PBEsol ΔSCF on r2SCAN+rVV10 geometries gives a C atom (in C2H6N; bonded to 3 H and N; one of 2 alike) of reacted Sn(NMe2)4 (split into C6H19N3Sn (with H from the slab, on Si) and C2H6N (on Si)) on Si(100)-(2×1), with one OH and one H on each dimer, and every OH on the same side of the row (coverage 0.85 per nm²) (remark: not checked against measurements; other products may be lower) a C 1s CLS w.r.t. C coordinated to 3 H and 1 N in a free Sn(NMe2)4 molecule of -1.10 eV. r²SCAN predicts that InP [F-43m] (in compression along [110], other stresses relaxed) has a [001] lateral strain at a longitudinal compressive strain of 0.8% of 0.4 %, a [001] lateral strain at a longitudinal compressive strain of 2% of 1.1 %, a [001] lateral strain at a longitudinal compressive strain of 4% of 2.1 %, a [001] lateral strain at a longitudinal compressive strain of 6% of 3.1 %, a [001] lateral strain at a longitudinal compressive strain of 8% of 4.0 % and a [001] lateral strain at a longitudinal compressive strain of 10% of 4.9 %. LAK on r2SCAN geometries predicts that an O atom (bonded to 2 In and 2 Zn; 3.45 Å from the defect) at interstitial H (charge -1; as H on metal; nearest metals Zn at 1.7 Å, Zn at 1.8 Å, In at 2.1 Å, Zn at 3.1 Å and Zn at 3.7 Å) in amorphous In-Zn oxide (In:Zn = 1:2) (remark: such values missed their lab check; a learned potential made the glass; usually not the lowest form at this charge) has a ¹⁷O quadrupolar coupling constant C_Q of -0.94 MHz. r2SCAN+rVV10 predicts that As-doped 2H-WS<sub>2</sub> (P63/mmc) with 1.56% of S sites substituted (5.7×10²⁰ cm⁻³) (layered crystal in bulk form, ordered neutral dopants, lattice vectors from the r2SCAN+rVV10-relaxed undoped crystal) (remark: not checked against measurements) has an average linear lattice expansion if the cell were free to relax of -0.070 %, a stress-free strain along c of -0.571 %, a strain ⊥ c expected on cell optimisation of 0.180 %, a fractional lattice constant change divided by dopant number density of -1.23 Å³ and a computed shift in band-gap energy when only the dopants' lattice strain is included of -0.032 eV. PBEsol (partly with r2SCAN force constants) + T-matrix and Boltzmann transport predicts that a substitutional indium impurity at the aluminum site (In<sub>Al</sub>) in zinc-blende AlP [F-43m] (uncharged defects, concentration 1×10^20 cm^-3) (remark: the same calculation in r2SCAN missed its lab check) has a mode-averaged phonon-defect scattering rate at 1 THz with only the interatomic force constants (IFCs) perturbed of 0.0061 ns⁻¹, a mode-averaged phonon-defect scattering rate at 1.5 THz with only the interatomic force constants (IFCs) perturbed of 0.046 ns⁻¹, a mode-averaged phonon-defect scattering rate at 2 THz with only the interatomic force constants (IFCs) perturbed of 0.26 ns⁻¹, a mode-averaged phonon-defect scattering rate at 3 THz with only the interatomic force constants (IFCs) perturbed of 9.9 ns⁻¹, a mode-averaged phonon-defect scattering rate at 4 THz with only the interatomic force constants (IFCs) perturbed of 29 ns⁻¹ and a mode-averaged phonon-defect scattering rate at 6 THz with only the interatomic force constants (IFCs) perturbed of 13 ns⁻¹. scalar-relativistic Hartree-Fock predicts that the Ar + Zn system (two neutral atoms in free space) (lowest state identified, atoms colliding head-on, vs. initial relative kinetic energy) (remark: not checked against measurements) has an internuclear separation at closest approach for E = 1 eV of 2.454 Å, an internuclear separation at closest approach for E = 3 eV of 1.984 Å, an internuclear separation at closest approach for E = 10 eV of 1.575 Å, an internuclear separation at closest approach for E = 30 eV of 1.268 Å, an internuclear separation at closest approach for E = 100 eV of 0.953 Å and an internuclear separation at closest approach for E = 300 eV of 0.712 Å. DD-PBE0 predicts that chlorine interstitial (Cl_i) in a-In-Ga-Zn-O with In:Ga:Zn = 2:1:1 (site mean, E<sub>F</sub> set to the CBM, μ = ½E(Cl<sub>2</sub>)) (remark: a learned potential made the glass; not checked against measurements) has an energy required to form the defect in charge state -1 of -1.11 eV. PBEsol on HSE06 geometries gives Ge on Si's site next to interstitial H in alpha-quartz SiO2 [P3221] (charge 0, spin 1/2, about C1 symmetry, nucleus: Si with 4 O at 1.60 to 1.61 Å, 3.21 Å from the atom with the most spin) (remark: this charge is never the stable one) an integrated spin magnetization in the atom's Voronoi volume of 0.008 electrons. rev-vdW-DF2 predicts that Mo(CH2CHCH2)Cp adsorbed on Mo(111) has a shortest bond between an Mo atom of the adsorbate and an Mo atom of the surface of 2.48 Å, a d<sub>min</sub>(C–Mo), adsorbate C to surface Mo of 2.31 Å, a d<sub>min</sub>(H–Mo), adsorbate H to surface Mo of 2.16 Å, a max. Mo-C bond length (adsorbate) of 2.55 Å, a longest C-C bond length in the adsorbate of 1.45 Å and a d_C–H of the adsorbed species of 1.14 Å. r²SCAN gives an In atom (neighbours O at 2.09, 2.20, 2.25, 2.28 and 2.28 Å; nearest metal Ga at 3.07 Å; 2.06 Å from the defect) with the most spin in its sphere at an O vacancy (charge +1; the missing O was bonded to 3 In and 1 Zn; nearest metals In at 2.1 Å, Zn at 2.2 Å, In at 2.6 Å, In at 3.1 Å and In at 3.3 Å) in a-InGaZnO<sub>4</sub> cooled at a rate of 3 × 10¹² K/s (remark: not checked against measurements; a learned potential made the glass; it may ionize in a larger cell; this method's Ga and In couplings were 30 to 70% too small in two measured radicals; the isotropic part lacks core polarization; this form is never the stable one in HSE06) an isotropic ¹¹⁵In HFCC of 2586 MHz, a ¹¹⁵In hyperfine coupling tensor principal component (smallest in magnitude) of 2550 MHz, an intermediate-magnitude principal value of the ¹¹⁵In hyperfine tensor of 2551 MHz and a ¹¹⁵In hyperfine coupling tensor principal component (largest in magnitude) of 2658 MHz. HSE06 on r2SCAN geometries predicts that an In atom (neighbours O at 2.06, 2.11, 2.13, 2.23 and 2.25 Å; nearest metal In at 3.11 Å; 4.75 Å from the defect) at an O vacancy (charge +1; the missing O was bonded to 2 In and 1 Ga; nearest metals In at 1.5 Å, Ga at 2.6 Å, In at 2.7 Å, Zn at 3.2 Å and In at 4.7 Å) in a-InGaZnO (In:Ga:Zn = 4:1:1) (remark: a learned potential made the glass; this form is never the stable one in HSE06) has a local s spin magnetization inside the PAW sphere of 0.001 electrons, a p-electron spin moment of the atom within its PAW sphere of 0.001 electrons and a d spin density integrated over the atom's PAW sphere of 0.000 electrons. r²SCAN gives hydrogen interstitial defect in a-In-Ga-O, In/Ga = 3/1 (defect charge -1, three In–H bonds of 1.84, 2.15 and 2.30 Å, nearest O at 2.34 Å from H) (remark: a learned potential made the glass; this method's wavenumbers just missed their lab check) a highest-frequency H vibrational mode (harmonic) of 1430 cm-1 and a net atomic charge of H from Bader analysis of -0.47 e. HISS predicts that F-doped amorphous In-Zn-O (one F_O, In:Zn = 1:3) (on a fourfold-coordinated O site with Zn neighbors at 1.92, 1.96, 1.99 and 2.02 Å in the defect-free host) (remark: a learned potential made the glass; not checked against measurements; one site in one model; includes a lasting rearrangement of the glass) has a reaction energy for filling the oxygen vacancy with ½F<sub>2</sub> (charge state 0 → +1, Fermi level at the CBM, negative if favorable) of -5.36 eV and a reaction energy for filling the oxygen vacancy with ½F<sub>2</sub> (charge state +2 → +1, Fermi level at the CBM, negative if favorable) of -5.32 eV. PBE0-D3(BJ) on r2SCAN+rVV10 geometries predicts that the reaction Si-O + CH3OH → Si-OCH3 + H-O of one molecule with one Si-O bond in organosilicate glass (SiCOH) with two methyl groups to three Si (modelled as Si27C18O45H54) (at one 1.62 Å bond picked as typical, with the attacked Si bonded to 3 O and 1 C, and the leaving O to 2 Si at an angle of 150° to the bond) (remark: the same calculation in r2SCAN+rVV10 missed its lab check on reaction energies; the glass is a bond-switching model) has an energy of reaction from the separated gas molecule and glass, negative when energetically favored of 0.23 eV. HSE06 on r2SCAN+rVV10 geometries gives wurtzite Al<sub>0.75</sub>Sc<sub>0.25</sub>N with hafnium substituted on 12.5% of cation sites and a compensating cation-vacancy concentration of 4.17% of cation sites (fully relaxed, one Al<sub>28</sub>Sc<sub>12</sub>Hf<sub>6</sub>N<sub>48</sub> SQS, lowest unconstrained polarization switching pathway found for 48 f.u.) a computed E<sub>gap</sub> (at the transition state) of 3.19 eV. B2GP-PLYP-D3(BJ)//ωB97X-D3(BJ) gives gaseous RuOF (name: fluorooxoruthenium) (remark: not checked against measurements; a ground state's spin is unsure; spin-contaminated) a vertical ionisation energy (VIE) of 8.88 eV, an adiabatic ionization potential of 8.93 eV, a vertical electron affinity (VEA) of 1.94 eV, an EA (adiabatic) of 1.88 eV and a vertical electron detachment energy of the anion of 3.34 eV. HSE06 predicts that a substitutional gallium impurity at the silicon site (Ga<sub>Si</sub>) in sinoite (Si<sub>2</sub>ON<sub>2</sub>) (remark: a lower state may be missing; a charge may not be stable; the host's gap may be too narrow; not checked against measurements) has a (0/+) donor level above the valence band of 0.07 eV and a donor ionization energy (0/+) of 6.53 eV. CCSD(T)//PBE0-D3(BJ) gives the gas-phase reaction La(iBu)3 → LaH(iBu)2 + Me2C=CH2 (remark: not checked against measurements; the saddle lies below the separated products) a H<sub>TS</sub> − H<sub>reactants</sub> at 298 K, single step of 69.8 kJ/mol. PBEsol predicts that YNiP [P63/mmc] (r2SCAN structure) has an average carrier speed at the Fermi level of 4.21 ×10⁵ m/s. transition-state theory on rev-vdW-DF2//r2SCAN+rVV10 predicts that the reaction O-H* + Hf(OtBu)4 → O-Hf(OtBu)3* + tBuOH (Hf(OtBu)4 = tetrakis(tert-butoxo)hafnium) on β-phase Si<sub>3</sub>N<sub>4</sub>(0001) covered by 6.0 OH and 6.0 NH per nm² (supercell area 1.50 nm², p<sub>gas</sub> = 10 Pa) (remark: this method missed its lab check on sticking probabilities; the slab has a lower form) has an Arrhenius activation energy E<sub>a</sub> with the adsorbed state as initial state, T = 250 °C of 0.37 eV, a log10 of the first-order rate constant for reaction of the adsorbed species, in s⁻¹, at 250 °C of 7.1, a log10 of the reverse rate constant in s⁻¹ at 250 °C of 4.5 and a log10 of the fraction of impinging molecules that react at 250 °C of -7.0. rev-vdW-DF2 gives gaseous W(C6H9N2O)2O2 (C6H9N2O has SMILES CC(C)([O-])n1cccn1) (from the crystal with space group Cc, 2 formula units per primitive cell, hypothetical packing copied from the Mo analogue) a total dipole moment μ<sub>tot</sub> of 8.40 D, a mean W–O bond distance of 1.860 Å and a mean W–N bond distance of 2.348 Å. transition-state theory on r2SCAN+rVV10 gives bis(ethylcyclopentadienyl)ruthenium adsorbed on a full inhibitor layer of butylphosphonic acid (bound by BuPO3H2 + OH* → PC4H10O3* + H2O; 1.4 per nm²), less one molecule per cell, on amorphous WO<sub>3</sub> with 4.1 × 10¹⁴ OH/cm² (model of W native oxide) (supercell area 1.46 nm², p<sub>gas</sub> = 10 Pa) (remark: not checked against measurements; one patch of a glass that a learned potential made; with estimated vibrations) a log10 of the equilibrium fractional coverage by the intact molecule at 250 °C, ignoring reactions of -2.0. ωB97M(2)//PBE0-D3(BJ) gives the gas-phase reaction SiH2I2 → SiHI2 + H a BDE_298 of 365.7 kJ/mol. r2SCAN+rVV10 predicts that TiCl4 adsorbed on chlorinated α-Al2O3(0001), with 5.1 terminal Cl and 5.1 bridging OH per nm² (intact molecule, surface coverage 0.73 nm^-2) has a Bader charge on the adsorbate (net, positive for electron loss) of 0.00 e and a vacuum level shift upon adsorption of 0.00 eV. r²SCAN predicts that an O atom (bonded to 3 Ga at 1.85 to 1.96 Å) in a-InGaO (In:Ga = 1:2) (quenched, defect-free, sample ID 1) (remark: such values missed their lab check; a learned potential made the glass) has a ¹⁷O quadrupolar coupling constant C_Q of 3.98 MHz and an EFG asymmetry parameter η of 0.35. r2SCAN+rVV10 gives a free-standing (100) slab of antipolar orthorhombic (Pbca) HfO<sub>2</sub> with 6 cation layers (Miller indices referred to a 10.0 × 5.2 × 5.0 Å cell, 1 H<sub>2</sub>O adsorbed per 26 Å² surface cell on each side) (remark: not checked against measurements) an E<sub>form</sub> from bulk monoclinic P21/c and free molecular H<sub>2</sub>O at 0 K of 317.1 meV per cation and a bulk energy of the parent phase with respect to monoclinic P21/c bulk of 24.0 meV per cation. rev-vdW-DF2//r2SCAN+rVV10 gives the reaction Hf(OtBu)4 → Hf(OtBu)3* + OtBu* (Hf(OtBu)4 = tetrakis(tert-butoxo)hafnium) at a full inhibitor layer of acetic acid (bound by AcOH → C2H3O2* + ½ H2; 7.4 per nm²), less one molecule per cell, on clean W(110) surface (1.48 nm² supercell) (remark: not checked against measurements; from a constrained structure, not a true saddle; the inhibitors move aside, over an unknown barrier) a transition-state energy relative to the separated reactants of 5.43 eV, an activation barrier relative to the adsorbed state of 5.94 eV and a ΔE<sub>TS</sub> = E<sub>TS</sub>(with inhibitor) − E<sub>TS</sub>(without inhibitor), best site on each surface of 7.66 eV. transition-state theory on r2SCAN+rVV10 gives the reaction [C4H10N]* + HfCp(NMe2)3 → NMe2* + [C4H10N]Hf(C5H5)(NMe2)2 (HfCp(NMe2)3 = (cyclopentadienyl)tris(dimethylamido)hafnium) at a full inhibitor layer of butylamine (bound by BuNH2 → C4H10N* + ½ H2; 6.1 per nm²), less one molecule per cell, on clean Cu(111) surface (supercell area 1.48 nm², p<sub>gas</sub> = 10 Pa) (remark: not checked against measurements; a higher saddle may lie on the way; an inhibitor lifts off the surface, over an unknown barrier; from a constrained structure, not a true saddle; includes a rearrangement of the surface; the top may be a constrained point on the way into the layer; with estimated vibrations) a base-10 logarithm of the per-site net rate in s⁻¹ at 150 °C, assuming no competing reactions of -26.5, a base-10 logarithm of the per-site net rate in s⁻¹ at 250 °C, assuming no competing reactions of -21.9 and a base-10 logarithm of the per-site net rate in s⁻¹ at 350 °C, assuming no competing reactions of -18.8. optB88-vdW//rev-vdW-DF2 gives CH<sub>3</sub>C(CH<sub>2</sub>)C(CH<sub>3</sub>)CH<sub>3</sub> on Ru(10-15) (remark: the same calculation in rev-vdW-DF2 missed its lab check) an energy of formation from CH<sub>4</sub>(g) and H<sub>2</sub>(g) of 2.65 eV. r²SCAN gives heavily doped InP (F-43m) with 1.56% substitution of P by C ([C] = 3.1×10²⁰ cm⁻³) (periodic doping with neutral atoms, cell held at the pristine r2SCAN+rVV10 size and shape) (remark: not checked against measurements) an average linear lattice expansion if the cell were free to relax of -0.218 %, a fractional lattice constant change divided by dopant number density of -7.12 Å³ and a computed shift in band-gap energy when only the dopants' lattice strain is included of 0.038 eV. a collision-limit estimate on ωB97M(2)//PBE0-D3(BJ) predicts that the gas-phase reaction [Lu(NEt2)3]2 → 2 Lu(NEt2)3 (remark: not checked against measurements) has a maximum possible log10 k∞ at 200 °C, k∞ in s⁻¹ of -5.5, a maximum possible log10 k∞ at 300 °C, k∞ in s⁻¹ of -0.7 and a maximum possible log10 k∞ at 400 °C, k∞ in s⁻¹ of 2.6. r²SCAN predicts that the asymmetric 44.4° grain boundary (1 -11 5)/(-1 -1 1) (Σ21) in CsCl-type RhAl (remark: not checked against measurements) has a grain boundary energy (γ<sub>gb</sub>) of 1.7 J m⁻².